r²SCAN run on amorphous InGaZnO4, O atom (bonded to 1 In and 3 Ga at 1.85 to 2.17 Å), defect-free, quenched sample 5 (remark: such values missed their lab check; a learned potential made the glass; the sign means little, as η is near 1) finished: ¹⁷O NMR quadrupolar coupling parameter C_Q = -2.92 MHz, EFG tensor asymmetry = 0.99